amorphous In-Ga-Zn-O (In:Ga:Zn = 3:2:1), Ga atom (bonded to 5 O; 2.49 Å from the defect) at an O vacancy holding two H (charge +2; as one H on metal and a hydroxyl; the missing O was bonded to 2 In and 2 Ga; nearest metals Ga at 1.7 Å, In at 2.3 Å, In at 2.4 Å, Ga at 2.6 Å and In at 3.5 Å) | HSE06 on r2SCAN geometries (remark: such values missed their lab check; a learned potential made the glass) | quadrupole coupling C_Q of ⁷¹Ga: -19.4 MHz
amorphous In-Ga mixed oxide with a molar In-to-Ga ratio of 1:1, O atom (neighbours Ga at 1.86 Å (which has 4 O), In at 2.09 Å (5 O), In at 2.12 Å (6 O)), defect-free quenched configuration #8, spectral broadening 1 eV, measured ZnO peak used as the energy calibration standard | r2SCAN with a full core hole (remark: such values missed their lab check; a learned potential made the glass) | onset of the O K-edge absorption (where the cross-section reaches 0.25 Mb): 532.12 eV | centroid of the O K-edge absorption (over 528 to 548 eV): 538.60 eV | peak energy of the O K-edge absorption (1st of 4 peaks): 533.9 eV | peak energy of the O K-edge absorption (2nd of 4 peaks): 538.1 eV | peak energy of the O K-edge absorption (3rd of 4 peaks): 543.2 eV | peak energy of the O K-edge absorption (4th of 4 peaks): 547.3 eV